Computed values

PBEsol run on Sn6STe5 in P-3m1, -1.5% biaxial strain in the (10-10) plane finished: volume = 29.2 Å³ per atom